Computed values

Crystal, System, Method, Remark, Result
low-density amorphous structure of InGaZnO4 at 5.24 grams per cubic centimetre, "O atom (neighbours Ga at 1.83 Å (which has 5 O), Zn at 1.92 Å (4 O), In at 2.08 Å (3 O); 4.94 Å from the defect) at an O vacancy holding one H (charge 0; as H on metal; the missing O was bonded to 2 Ga and 1 Zn; nearest metals Zn at 1.8 Å, Ga at 2.0 Å, Ga at 2.8 Å, Ga at 3.7 Å and Ga at 4.0 Å)", LAK on r2SCAN geometries, a learned potential made the glass; this form is never the stable one in HSE06, s-projected atomic spin population (PAW sphere) 0.008 electrons; α minus β p-electron population in the atom's PAW sphere 0.067 electrons
non-crystalline In-Zn oxide of metal composition In:Zn = 1:5, "Zn atom (neighbours O at 1.95, 2.01, 2.04 and 2.05 Å; nearest metal Zn at 2.78 Å; 2.26 Å from the defect) at an O vacancy with one H 2.7 Å away (charge 0; as H on metal; the missing O was bonded to 1 In and 2 Zn; the metals nearest to the vacant site are In at 1.7 Å, Zn at 2.2 Å, Zn at 2.5 Å, Zn at 2.6 Å and Zn at 3.1 Å)", LAK on r2SCAN geometries, a learned potential made the glass; this form is never the stable one in HSE06, s-projected atomic spin population (PAW sphere) -0.001 electrons; α minus β p-electron population in the atom's PAW sphere -0.001 electrons; spin-up minus spin-down d occupation in the atom's PAW sphere 0.002 electrons
non-crystalline In-Ga oxide of metal composition In:Ga = 1:2, "In atom (neighbours O at 2.06, 2.12, 2.13 and 2.31 Å; nearest metal Ga at 3.11 Å; 2.02 Å from the defect) with the most spin in its sphere at an O vacancy (charge +1; the missing O was bonded to 1 In and 2 Ga; nearest metals Ga at 2.0 Å, In at 2.0 Å, Ga at 2.5 Å, Ga at 3.0 Å and Ga at 3.4 Å)", LAK on r2SCAN geometries, a learned potential made the glass; this form is never the stable one in HSE06, s-projected atomic spin population (PAW sphere) 0.113 electrons; α minus β p-electron population in the atom's PAW sphere 0.086 electrons; spin-up minus spin-down d occupation in the atom's PAW sphere 0.006 electrons
a-InGaZnO (In:Ga:Zn = 1:2:1), "In atom (neighbours O at 2.05, 2.18, 2.20, 2.21, 2.21 and 2.49 Å; nearest metal Ga at 3.11 Å; 4.61 Å from the defect) at an O vacancy (charge +1; the missing O was bonded to 3 Ga; nearest metals Ga at 1.8 Å, Ga at 1.9 Å, Ga at 2.2 Å, Zn at 2.8 Å and Ga at 3.5 Å)", LAK on r2SCAN geometries, a learned potential made the glass; this form is never the stable one in HSE06, s-projected atomic spin population (PAW sphere) 0.001 electrons; α minus β p-electron population in the atom's PAW sphere 0.000 electrons; spin-up minus spin-down d occupation in the atom's PAW sphere 0.001 electrons
amorphous In-Ga-Zn oxide (In:Ga:Zn = 1:3:2), "In atom (neighbours O at 2.05, 2.11, 2.13 and 2.22 Å; nearest metal Ga at 3.11 Å; 2.06 Å from the defect) at an O vacancy with one H 2.4 Å away (charge 0; as H on metal; the missing O was bonded to 2 In, 1 Ga and 1 Zn; the metals nearest to the vacant site are In at 2.0 Å, In at 2.1 Å, Ga at 2.2 Å, Zn at 2.5 Å and Zn at 3.6 Å)", DFT-r2SCAN, a learned potential made the glass; this form is never the stable one in HSE06, s-projected atomic spin population (PAW sphere) 0.025 electrons; α minus β p-electron population in the atom's PAW sphere 0.021 electrons; spin-up minus spin-down d occupation in the atom's PAW sphere 0.006 electrons
amorphous Ga-Zn oxide (Ga:Zn = 1:2), "Ga atom (neighbours O at 1.82, 1.83, 1.85 and 1.85 Å; nearest metal Zn at 2.74 Å; 4.88 Å from the defect) at an O vacancy holding one H (charge 0; as H on metal; the missing O was bonded to 2 Ga and 1 Zn; nearest metals Zn at 1.6 Å, Ga at 1.9 Å, Ga at 2.1 Å, Zn at 3.1 Å and Zn at 3.5 Å)", LAK on r2SCAN geometries, a learned potential made the glass; this form is never the stable one in HSE06, s-projected atomic spin population (PAW sphere) 0.003 electrons; α minus β p-electron population in the atom's PAW sphere 0.005 electrons; spin-up minus spin-down d occupation in the atom's PAW sphere 0.002 electrons
amorphous In-Ga-Zn oxide (In:Ga:Zn = 1:1:2), "In atom (neighbours O at 2.03, 2.10, 2.11 and 2.17 Å; nearest metal Ga at 2.65 Å; 2.31 Å from the defect) at an O vacancy holding one H (charge 0; as H on metal; the missing O was bonded to 1 In and 2 Zn; nearest metals Zn at 1.7 Å, Zn at 2.0 Å, In at 2.3 Å, Zn at 3.0 Å and Zn at 3.1 Å)", HSE06 on r2SCAN geometries, a learned potential made the glass; this form is never the stable one in HSE06, s-projected atomic spin population (PAW sphere) 0.061 electrons; α minus β p-electron population in the atom's PAW sphere 0.063 electrons; spin-up minus spin-down d occupation in the atom's PAW sphere 0.020 electrons
a-InGaZnO (In:Ga:Zn = 4:1:1), "In atom (neighbours O at 2.04, 2.09, 2.12, 2.16 and 2.37 Å; nearest metal In at 2.98 Å; 2.83 Å from the defect) at an O vacancy holding one H (charge 0; as H on metal; the missing O was bonded to 3 In; nearest metals In at 1.9 Å, In at 2.3 Å, In at 2.8 Å, In at 3.1 Å and Ga at 3.1 Å)", LAK on r2SCAN geometries, a learned potential made the glass; the structure isn't a minimum in HSE06; this form is never the stable one in HSE06, s-projected atomic spin population (PAW sphere) 0.004 electrons; α minus β p-electron population in the atom's PAW sphere 0.003 electrons; spin-up minus spin-down d occupation in the atom's PAW sphere 0.001 electrons
amorphous In-Ga-Zn oxide (In:Ga:Zn = 2:1:1), "O atom (neighbours Ga at 1.91 Å (which has 4 O), Zn at 1.99 Å (4 O), Zn at 2.06 Å (4 O), In at 2.27 Å (5 O); 2.94 Å from the defect) at an O vacancy with one H 2.0 Å away (charge 0; as H on metal; the missing O was bonded to 2 In and 2 Zn; the metals nearest to the vacant site are In at 2.1 Å, In at 2.2 Å, Zn at 2.2 Å, Zn at 2.4 Å and Zn at 3.4 Å)", HSE06 on r2SCAN geometries, a learned potential made the glass; it may ionize in a larger cell; this form is never the stable one in HSE06, s-projected atomic spin population (PAW sphere) 0.009 electrons; α minus β p-electron population in the atom's PAW sphere 0.043 electrons
non-crystalline Ga-Zn oxide of metal composition Ga:Zn = 2:1, "O atom (neighbours Ga at 1.84 Å (which has 4 O), Ga at 1.85 Å (4 O), Ga at 2.14 Å (3 O); 3.83 Å from the defect) at an O vacancy holding one H (charge 0; as H on metal; the missing O was bonded to 2 Ga and 1 Zn; nearest metals Ga at 1.8 Å, Zn at 2.0 Å, Ga at 2.4 Å, Ga at 2.6 Å and Zn at 3.2 Å)", LAK on r2SCAN geometries, a learned potential made the glass; it may ionize in a larger cell; this form is never the stable one in HSE06, s-projected atomic spin population (PAW sphere) 0.011 electrons; α minus β p-electron population in the atom's PAW sphere 0.041 electrons
amorphous In-Ga-Zn oxide (In:Ga:Zn = 1:3:6), "In atom (neighbours O at 2.09, 2.10, 2.12, 2.17 and 2.24 Å; nearest metal Zn at 3.07 Å; 3.22 Å from the defect) at an O vacancy with one H 2.8 Å away (charge 0; as H on metal; the missing O was bonded to 2 In, 1 Ga and 1 Zn; the metals nearest to the vacant site are In at 1.2 Å, Zn at 1.9 Å, Ga at 2.5 Å, In at 3.2 Å and Zn at 3.4 Å)", HSE06 on r2SCAN geometries, a learned potential made the glass; it may ionize in a larger cell; this form is never the stable one in HSE06, s-projected atomic spin population (PAW sphere) 0.002 electrons; α minus β p-electron population in the atom's PAW sphere 0.000 electrons; spin-up minus spin-down d occupation in the atom's PAW sphere 0.000 electrons
amorphous Ga2O3, "Ga atom (neighbours O at 1.81, 1.87, 1.88 and 1.93 Å; nearest metal Ga at 2.99 Å; 4.33 Å from the defect) at an O vacancy holding one H (charge 0; as H on metal; the missing O was bonded to 3 Ga; nearest metals Ga at 1.5 Å, Ga at 1.7 Å, Ga at 2.7 Å, Ga at 2.8 Å and Ga at 3.4 Å)", LAK on r2SCAN geometries, a learned potential made the glass; this form is never the stable one in HSE06, s-projected atomic spin population (PAW sphere) 0.004 electrons; α minus β p-electron population in the atom's PAW sphere 0.004 electrons; spin-up minus spin-down d occupation in the atom's PAW sphere 0.001 electrons
non-crystalline Ga-Zn oxide of metal composition Ga:Zn = 5:1, "Ga atom (neighbours O at 1.80, 1.82 and 1.86 Å; nearest metal Ga at 2.59 Å; 2.47 Å from the defect) at an O vacancy holding one H (charge 0; as H on metal; the missing O was bonded to 3 Ga; nearest metals Ga at 1.8 Å, Ga at 1.9 Å, Ga at 2.5 Å, Ga at 3.0 Å and Zn at 3.0 Å)", HSE06 on r2SCAN geometries, a learned potential made the glass; this form is never the stable one in HSE06, s-projected atomic spin population (PAW sphere) 0.023 electrons; α minus β p-electron population in the atom's PAW sphere 0.061 electrons; spin-up minus spin-down d occupation in the atom's PAW sphere 0.025 electrons
a-InGaZnO (In:Ga:Zn = 3:2:1), "Zn atom (neighbours O at 1.86, 1.89 and 1.97 Å; nearest metal In at 3.06 Å; 2.17 Å from the defect) at an O vacancy with one H 3.4 Å away (charge 0; as H on metal; the missing O was bonded to 2 In and 2 Ga; the metals nearest to the vacant site are Ga at 1.9 Å, In at 2.0 Å, Zn at 2.2 Å, Ga at 2.9 Å and Zn at 3.7 Å)", LAK on r2SCAN geometries, a learned potential made the glass; this form is never the stable one in HSE06, s-projected atomic spin population (PAW sphere) 0.005 electrons; α minus β p-electron population in the atom's PAW sphere 0.009 electrons; spin-up minus spin-down d occupation in the atom's PAW sphere 0.007 electrons
a-InGaZnO (In:Ga:Zn = 2:1:2), "In atom (neighbours O at 2.07, 2.08, 2.15, 2.20 and 2.21 Å; nearest metal Zn at 2.97 Å; 7.35 Å from the defect) at an O vacancy holding one H (charge 0; as H on metal; the missing O was bonded to 2 Ga and 1 Zn; nearest metals Ga at 1.7 Å, Zn at 1.9 Å, Ga at 2.3 Å, Zn at 3.0 Å and In at 3.4 Å)", HSE06 on r2SCAN geometries, a learned potential made the glass; it may ionize in a larger cell; this form is never the stable one in HSE06, s-projected atomic spin population (PAW sphere) 0.002 electrons; α minus β p-electron population in the atom's PAW sphere 0.000 electrons; spin-up minus spin-down d occupation in the atom's PAW sphere 0.000 electrons
amorphous Ga-Zn oxide (Ga:Zn = 1:5), "Zn atom (neighbours O at 1.91, 1.92 and 1.98 Å; nearest metal Zn at 2.60 Å; 1.93 Å from the defect) at an O vacancy holding one H (charge 0; as H on metal; the missing O was bonded to 4 Zn; nearest metals Zn at 1.9 Å, Zn at 1.9 Å, Zn at 2.2 Å, Zn at 2.7 Å and Zn at 2.9 Å)", LAK on r2SCAN geometries, a learned potential made the glass; it may ionize in a larger cell; this form is never the stable one in HSE06, s-projected atomic spin population (PAW sphere) 0.050 electrons; α minus β p-electron population in the atom's PAW sphere 0.050 electrons; spin-up minus spin-down d occupation in the atom's PAW sphere 0.011 electrons
amorphous In-Zn oxide (In:Zn = 5:1), "In atom (neighbours O at 2.03, 2.04, 2.11, 2.24 and 2.44 Å; nearest metal In at 3.00 Å; 3.77 Å from the defect) at an O vacancy holding one H (charge 0; as H on metal; the missing O was bonded to 4 In; nearest metals In at 1.8 Å, In at 2.4 Å, In at 2.7 Å, In at 2.7 Å and Zn at 3.4 Å)", LAK on r2SCAN geometries, a learned potential made the glass; it may ionize in a larger cell; this form is never the stable one in HSE06, s-projected atomic spin population (PAW sphere) 0.000 electrons; α minus β p-electron population in the atom's PAW sphere 0.004 electrons; spin-up minus spin-down d occupation in the atom's PAW sphere 0.009 electrons
non-crystalline In-Ga oxide of metal composition In:Ga = 1:5, "Ga atom (neighbours O at 1.87, 1.89 and 1.94 Å; nearest metal Ga at 3.00 Å; 1.69 Å from the defect) with the most spin in its sphere at an O vacancy with one H 2.1 Å away (charge 0; as H on metal; the missing O was bonded to 3 Ga; the metals nearest to the vacant site are Ga at 1.7 Å, Ga at 2.2 Å, Ga at 2.4 Å, Ga at 3.2 Å and Ga at 3.4 Å)", LAK on r2SCAN geometries, a learned potential made the glass; this form is never the stable one in HSE06, s-projected atomic spin population (PAW sphere) 0.201 electrons; α minus β p-electron population in the atom's PAW sphere 0.127 electrons; spin-up minus spin-down d occupation in the atom's PAW sphere -0.001 electrons
amorphous In-Ga-Zn oxide (In:Ga:Zn = 1:4:1), "H atom (nearest O at 0.966 and 2.48 Å; its O has Ga at 1.94 Å (which has 6 O), In at 2.28 Å (6 O)) at an O vacancy with one H 3.0 Å away (charge 0; as a hydroxyl; the missing O was bonded to 1 In and 2 Ga; the metals nearest to the vacant site are Ga at 1.4 Å, In at 1.7 Å, Ga at 1.7 Å, Ga at 3.3 Å and Ga at 3.4 Å)", HSE06 on r2SCAN geometries, a learned potential made the glass; it may ionize in a larger cell, s-projected atomic spin population (PAW sphere) 0.000 electrons
non-crystalline Ga-Zn oxide of metal composition Ga:Zn = 1:1, "O atom (neighbours Ga at 1.87 Å (which has 4 O), Ga at 1.88 Å (3 O), Ga at 1.91 Å (4 O); 3.26 Å from the defect) at an O vacancy holding one H (charge 0; as H on metal; the missing O was bonded to 1 Ga and 2 Zn; nearest metals Zn at 1.6 Å, Ga at 1.9 Å, Zn at 1.9 Å, Ga at 3.3 Å and Ga at 3.4 Å)", LAK on r2SCAN geometries, a learned potential made the glass; this form is never the stable one in HSE06, s-projected atomic spin population (PAW sphere) 0.013 electrons; α minus β p-electron population in the atom's PAW sphere 0.063 electrons
a-InGaZnO (In:Ga:Zn = 1:1:4), "In atom (neighbours O at 2.03, 2.15, 2.19 and 2.26 Å; H at 1.78 Å; nearest metal Zn at 3.00 Å; 1.78 Å from the defect) at an O vacancy with one H 2.5 Å away (charge 0; as H on metal; the missing O was bonded to 1 In, 1 Ga and 2 Zn; the metals nearest to the vacant site are Ga at 1.8 Å, Zn at 2.1 Å, In at 2.4 Å, Zn at 2.5 Å and Ga at 3.3 Å)", DFT-r2SCAN, a learned potential made the glass; this form is never the stable one in HSE06, s-projected atomic spin population (PAW sphere) -0.002 electrons; α minus β p-electron population in the atom's PAW sphere 0.001 electrons; spin-up minus spin-down d occupation in the atom's PAW sphere 0.004 electrons
a-InGaZnO (In:Ga:Zn = 2:3:1), "In atom (neighbours O at 2.09, 2.09, 2.10, 2.12 and 2.27 Å; nearest metal Zn at 3.25 Å; 4.39 Å from the defect) at an O vacancy holding one H (charge 0; as H on metal; the missing O was bonded to 1 In, 2 Ga and 1 Zn; nearest metals Ga at 1.9 Å, Zn at 2.1 Å, Ga at 2.5 Å, In at 2.7 Å and Ga at 3.3 Å)", LAK on r2SCAN geometries, a learned potential made the glass; it may ionize in a larger cell; this form is never the stable one in HSE06, s-projected atomic spin population (PAW sphere) 0.011 electrons; α minus β p-electron population in the atom's PAW sphere 0.004 electrons; spin-up minus spin-down d occupation in the atom's PAW sphere 0.000 electrons
a-InGaZnO (In:Ga:Zn = 3:1:1), "O atom (neighbours In at 2.08 Å (which has 4 O), In at 2.21 Å (5 O), In at 2.32 Å (6 O), In at 2.34 Å (4 O); 3.19 Å from the defect) at an O vacancy holding one H (charge 0; as H on metal; the missing O was bonded to 1 In and 3 Zn; nearest metals Zn at 2.0 Å, Zn at 2.0 Å, In at 2.2 Å, Zn at 2.8 Å and In at 3.0 Å)", LAK on r2SCAN geometries, a learned potential made the glass; it may ionize in a larger cell; this form is never the stable one in HSE06, s-projected atomic spin population (PAW sphere) 0.014 electrons; α minus β p-electron population in the atom's PAW sphere 0.106 electrons
non-crystalline In-Zn oxide of metal composition In:Zn = 2:1, "O atom (neighbours Zn at 1.94 Å (which has 4 O), In at 2.05 Å (3 O), In at 2.14 Å (5 O); 4.84 Å from the defect) at an O vacancy holding one H (charge 0; as H on metal; the missing O was bonded to 2 In and 2 Zn; nearest metals Zn at 1.8 Å, Zn at 2.1 Å, In at 2.5 Å, In at 2.8 Å and In at 3.1 Å)", LAK on r2SCAN geometries, a learned potential made the glass; it may ionize in a larger cell; this form is never the stable one in HSE06, s-projected atomic spin population (PAW sphere) 0.007 electrons; α minus β p-electron population in the atom's PAW sphere 0.062 electrons
a-InGaZnO (In:Ga:Zn = 10:1:1), "O atom (neighbours Ga at 1.93 Å (which has 4 O), In at 2.10 Å (4 O), In at 2.26 Å (5 O), In at 2.29 Å (4 O); 5.27 Å from the defect) at an O vacancy holding one H (charge 0; as H on metal; the missing O was bonded to 2 In and 1 Ga; nearest metals Ga at 2.1 Å, In at 2.4 Å, In at 2.8 Å, In at 3.2 Å and In at 3.5 Å)", HSE06 on r2SCAN geometries, a learned potential made the glass; it may ionize in a larger cell; this form is never the stable one in HSE06, s-projected atomic spin population (PAW sphere) 0.012 electrons; α minus β p-electron population in the atom's PAW sphere 0.049 electrons
a-InGaZnO (In:Ga:Zn = 5:1:6), "In atom (neighbours O at 2.14, 2.18, 2.19 and 2.21 Å; H at 1.88 Å; nearest metal In at 3.10 Å; 1.88 Å from the defect) at an O vacancy with one H 3.5 Å away (charge 0; as H on metal; the missing O was bonded to 3 In; the metals nearest to the vacant site are In at 2.0 Å, In at 2.3 Å, In at 2.5 Å, In at 2.8 Å and Zn at 3.4 Å)", DFT-r2SCAN, a learned potential made the glass; it may ionize in a larger cell; this form is never the stable one in HSE06, s-projected atomic spin population (PAW sphere) 0.005 electrons; α minus β p-electron population in the atom's PAW sphere 0.005 electrons; spin-up minus spin-down d occupation in the atom's PAW sphere 0.003 electrons